## amorphous phase of InGaZnO4 (3 K/ps quench), O atom (bonded to 1 In, 2 Ga and 1 Zn; 2.95 Å from the defect) at an O vacancy (charge +2; the missing O was bonded to 3 Ga; nearest metals Ga at 1.7 Å, Ga at 2.1 Å, Ga at 2.7 Å, Ga at 2.7 Å and In at 3.3 Å)
HSE06 on r2SCAN geometries results
remark: such values missed their lab check; a learned potential made the glass; includes a lasting rearrangement of the glass
NQCC C_Q for ¹⁷O: -2.63 MHz

## amorphous In-Ga-Zn-O (In:Ga:Zn = 4:2:3), O atom (bonded to 2 In and 1 Ga; 2.89 Å from the defect) at an O vacancy holding one H (charge -1; as H on metal; the missing O was bonded to 3 In; nearest metals In at 1.7 Å, In at 2.1 Å, In at 2.3 Å, Ga at 3.0 Å and Zn at 3.1 Å)
r²SCAN results
remark: such values missed their lab check; a learned potential made the glass; it may ionize in a larger cell; metals trap two of the electrons, and in HSE06 such forms are almost never as stable as charge +1
NQCC C_Q for ¹⁷O: 5.40 MHz
electric field gradient asymmetry parameter: 0.35

## amorphous In-Ga-Zn-O (In:Ga:Zn = 1:1:4), O atom (bonded to 1 Ga and 2 Zn; 3.62 Å from the defect) at interstitial H (charge +1; as a hydroxyl; nearest metals Ga at 2.5 Å, Zn at 2.5 Å, Zn at 2.5 Å, Zn at 2.6 Å and Zn at 2.9 Å)
LAK on r2SCAN geometries results
remark: such values missed their lab check; a learned potential made the glass
NQCC C_Q for ¹⁷O: 5.14 MHz

## Ga-Zn-O in the amorphous phase (Ga:Zn at. ratio 1:2), O atom (bonded to 4 Zn; 3.46 Å from the defect) at an O vacancy holding two H (charge +2; as one H on metal and a hydroxyl; the missing O was bonded to 1 Ga and 3 Zn; nearest metals Ga at 1.9 Å, Zn at 1.9 Å, Zn at 2.1 Å, Zn at 2.8 Å and Zn at 3.3 Å)
HSE06 on r2SCAN geometries results
remark: such values missed their lab check; a learned potential made the glass
NQCC C_Q for ¹⁷O: 4.85 MHz

## amorphous In-Zn oxide (In:Zn = 2:1), O atom (bonded to 1 In and 2 Zn; 3.51 Å from the defect) at an O vacancy (charge 0; the missing O was bonded to 2 In and 2 Zn; nearest metals In at 1.7 Å, Zn at 2.2 Å, In at 2.4 Å, Zn at 2.6 Å and Zn at 3.3 Å)
r²SCAN results
remark: such values missed their lab check; a learned potential made the glass
NQCC C_Q for ¹⁷O: 5.02 MHz
electric field gradient asymmetry parameter: 0.49

## In-Zn-O in the amorphous phase (In:Zn at. ratio 1:5), O atom (bonded to 1 In and 4 Zn at 1.97 to 2.29 Å), defect-free quenched configuration #2
HSE06 on r2SCAN geometries results
remark: such values missed their lab check; a learned potential made the glass
NQCC C_Q for ¹⁷O: -1.77 MHz

## amorphous In-Ga-Zn-O (In:Ga:Zn = 2:2:1), O atom (bonded to 1 In, 1 Ga and 1 Zn; to 2 In, 1 Ga and 1 Zn without the defect; 1.54 Å from the defect) at interstitial H (charge +1; as a hydroxyl; nearest metals In at 2.3 Å, In at 2.6 Å, In at 2.7 Å, In at 2.7 Å and Ga at 3.0 Å)
r²SCAN results
remark: such values missed their lab check; a learned potential made the glass; includes a lasting rearrangement of the glass
NQCC C_Q for ¹⁷O: -3.52 MHz
electric field gradient asymmetry parameter: 0.80

## amorphous In-Ga-Zn-O (In:Ga:Zn = 2:1:2), O atom (bonded to 1 In and 3 Zn; 3.57 Å from the defect) at an O vacancy (charge +2; the missing O was bonded to 1 Ga and 3 Zn; nearest metals Ga at 2.1 Å, Zn at 2.2 Å, Zn at 2.3 Å, Zn at 2.7 Å and Zn at 3.2 Å)
LAK on r2SCAN geometries results
remark: such values missed their lab check; a learned potential made the glass; includes a lasting rearrangement of the glass
NQCC C_Q for ¹⁷O: -2.22 MHz

## amorphous In-Ga-Zn oxide (In:Ga:Zn = 1:2:1), O atom (bonded to 1 In and 2 Ga at 1.89 to 2.10 Å), defect-free, quenched sample 1
r²SCAN results
remark: such values missed their lab check; a learned potential made the glass
NQCC C_Q for ¹⁷O: 4.83 MHz
electric field gradient asymmetry parameter: 0.69

## amorphous In-Ga-Zn-O (In:Ga:Zn = 3:2:1), O atom (bonded to 3 In and 1 Ga at 2.00 to 2.23 Å), defect-free quenched configuration #2
r2SCAN with semicore states results
remark: such values missed their lab check; a learned potential made the glass
NQCC C_Q for ¹⁷O: -2.34 MHz

## In-Ga-O in the amorphous phase (In:Ga at. ratio 3:1), O atom (bonded to 3 In; 2.87 Å from the defect) at interstitial H (charge +1; as a hydroxyl; nearest metals In at 2.5 Å, In at 2.7 Å, In at 2.7 Å, In at 2.9 Å and In at 3.0 Å)
LAK on r2SCAN geometries results
remark: such values missed their lab check; a learned potential made the glass; includes a lasting rearrangement of the glass
NQCC C_Q for ¹⁷O: 5.35 MHz

## amorphous In-Ga-Zn-O (In:Ga:Zn = 5:1:3), O atom (bonded to 2 In and 1 Zn; 2.33 Å from the defect) at an O vacancy (charge 0; the missing O was bonded to 2 In, 1 Ga and 1 Zn; nearest metals In at 1.6 Å, In at 2.0 Å, Zn at 2.5 Å, Ga at 2.8 Å and Zn at 3.6 Å)
HSE06 on r2SCAN geometries results
remark: such values missed their lab check; a learned potential made the glass; the sign means little, as η is near 1
NQCC C_Q for ¹⁷O: 3.36 MHz

## amorphous In-Ga-Zn-O (In:Ga:Zn = 1:3:2), O atom (bonded to 1 In and 2 Ga; 3.63 Å from the defect) at interstitial H (charge -1; as a hydroxyl; nearest metals Ga at 2.3 Å, Zn at 2.5 Å, Ga at 2.8 Å, Zn at 2.8 Å and Ga at 2.9 Å)
r²SCAN results
remark: such values missed their lab check; a learned potential made the glass; metals trap two of the electrons, and in HSE06 such forms are almost never as stable as charge +1; the sign means little, as η is near 1
NQCC C_Q for ¹⁷O: -3.10 MHz
electric field gradient asymmetry parameter: 0.95

## amorphous In-Ga-Zn-O (In:Ga:Zn = 2:1:1), O atom (neighbours Zn at 1.94 Å (which has 3 O), Zn at 1.96 Å (4 O), In at 2.16 Å (3 O), In at 2.17 Å (5 O); 2.89 Å from the defect) at an O vacancy holding one H (charge -1; as H on metal; the missing O was bonded to 3 In and 1 Zn; nearest metals Zn at 1.8 Å, In at 2.2 Å, In at 2.7 Å, In at 2.8 Å and In at 3.4 Å)
LAK on r2SCAN geometries results
remark: such values missed their lab check; a learned potential made the glass; it may ionize in a larger cell; metals trap two of the electrons, and in HSE06 such forms are almost never as stable as charge +1
NQCC C_Q for ¹⁷O: 1.57 MHz
electric field gradient asymmetry parameter: 0.37

## In-Zn-O in the amorphous phase (In:Zn at. ratio 5:1), O atom (bonded to 3 In and 1 Zn; 2.88 Å from the defect) at interstitial H (charge +1; as a hydroxyl; nearest metals In at 2.4 Å, Zn at 2.5 Å, In at 2.6 Å, Zn at 2.9 Å and In at 3.2 Å)
LAK on r2SCAN geometries results
remark: such values missed their lab check; a learned potential made the glass
NQCC C_Q for ¹⁷O: 1.48 MHz

## In-Zn-O in the amorphous phase (In:Zn at. ratio 1:1), O atom (bonded to 1 In and 3 Zn; 3.23 Å from the defect) at an O vacancy holding one H (charge -1; as H on metal; the missing O was bonded to 3 In and 1 Zn; nearest metals In at 1.7 Å, In at 2.3 Å, In at 2.5 Å, In at 2.5 Å and Zn at 3.5 Å)
LAK on r2SCAN geometries results
remark: such values missed their lab check; a learned potential made the glass; it may ionize in a larger cell; metals trap two of the electrons, and in HSE06 such forms are almost never as stable as charge +1
NQCC C_Q for ¹⁷O: 2.97 MHz

## Ga-Zn-O in the amorphous phase (Ga:Zn at. ratio 1:5), O atom (bonded to 5 Zn; 3.94 Å from the defect) at interstitial H (charge -1; as a hydroxyl; nearest metals Ga at 2.4 Å, Zn at 2.5 Å, Zn at 2.5 Å, Zn at 2.6 Å and Zn at 3.0 Å)
LAK on r2SCAN geometries results
remark: such values missed their lab check; a learned potential made the glass; it may ionize in a larger cell; metals trap two of the electrons, and in HSE06 such forms are almost never as stable as charge +1; includes a lasting rearrangement of the glass
NQCC C_Q for ¹⁷O: 1.56 MHz

## In-Ga-O in the amorphous phase (In:Ga at. ratio 2:1), O atom (bonded to 4 In; 3.26 Å from the defect) at interstitial H (charge -1; as a hydroxyl; nearest metals In at 2.4 Å, In at 2.6 Å, In at 2.7 Å, In at 2.8 Å and Ga at 3.1 Å)
HSE06 on r2SCAN geometries results
remark: such values missed their lab check; a learned potential made the glass; metals trap two of the electrons, and in HSE06 such forms are almost never as stable as charge +1; the sign means little, as η is near 1
NQCC C_Q for ¹⁷O: 1.79 MHz

## amorphous In-Ga-Zn-O (In:Ga:Zn = 1:1:2), O atom (bonded to 1 Ga and 2 Zn; 3.34 Å from the defect) at an O vacancy holding two H (charge +2; as one H on metal and a hydroxyl; the missing O was bonded to 2 In and 2 Zn; nearest metals Zn at 1.8 Å, In at 2.1 Å, In at 2.4 Å, Zn at 3.0 Å and Ga at 3.4 Å)
HSE06 on r2SCAN geometries results
remark: such values missed their lab check; a learned potential made the glass
NQCC C_Q for ¹⁷O: 4.18 MHz

## In-Ga-O in the amorphous phase (In:Ga at. ratio 1:2), O atom (bonded to 1 In and 3 Ga; to 1 In and 2 Ga without the defect; 2.47 Å from the defect) at interstitial H (charge -1; as H on metal; nearest metals In at 1.9 Å, In at 1.9 Å, Ga at 2.7 Å, Ga at 2.8 Å and Ga at 3.3 Å)
r²SCAN results
remark: such values missed their lab check; a learned potential made the glass; usually not the lowest form at this charge
NQCC C_Q for ¹⁷O: 2.67 MHz
electric field gradient asymmetry parameter: 0.80

## amorphous In-Ga-Zn oxide (In:Ga:Zn = 5:1:6), O atom (bonded to 2 In and 2 Zn; 3.68 Å from the defect) at an O vacancy holding one H (charge -1; as H on metal; the missing O was bonded to 2 In and 2 Zn; nearest metals Zn at 1.9 Å, In at 2.1 Å, In at 2.1 Å, Zn at 2.5 Å and In at 3.2 Å)
r²SCAN results
remark: such values missed their lab check; a learned potential made the glass; it may ionize in a larger cell; metals trap two of the electrons, and in HSE06 such forms are almost never as stable as charge +1
NQCC C_Q for ¹⁷O: 2.55 MHz
electric field gradient asymmetry parameter: 0.86

## amorphous In-Ga-Zn oxide (In:Ga:Zn = 10:1:1), O atom (bonded to 4 In at 2.12 to 2.29 Å), defect-free, quenched sample 2
r²SCAN results
remark: such values missed their lab check; a learned potential made the glass
NQCC C_Q for ¹⁷O: -2.95 MHz
electric field gradient asymmetry parameter: 0.47